First-principles data

neutral Si–N hydrolysis of Si(NHSiH₃)(NH₂)₂-NH₂ (Si3N4 cluster model) in water, 3 further explicit waters, in pure water, associative path
functional: ωB97M-V/SMD//B3LYP-D4
remark: this method missed its lab check
electronic energy of the second intermediate (adduct) relative to the isolated reactants: -74.4 kJ mol⁻¹
electronic energy ΔE of the second TS (rupture of the Si–N bond) measured from the separated reactants: -48.3 kJ mol⁻¹

HF₂⁻-mediated Si–Si scission of Si(GeH₃)₂(OH)-SiH₃ (a cluster representing SiGe) in aqueous medium, 3 further explicit waters, etchant at 1 mol/L, associative path
functional: ωB97M-V/SMD//B3LYP-D4
remark: this method missed its lab check
electronic energy of IM2 (bond cleaved, new group attached to the centre) with respect to the isolated reactants: 4.0 kJ mol⁻¹